{"compound": "orthorhombic SnCaZn2Hf4O12", "space_group": "Immm, orthorhombic", "method": "DFT (PBEsol)", "remark": "doubtful: the cell and its end members may not have kept one structure", "formation energy referenced to the Im-3 phases of SnZn3Hf4O12 and SnCa3Hf4O12 [meV/atom]": 9.576}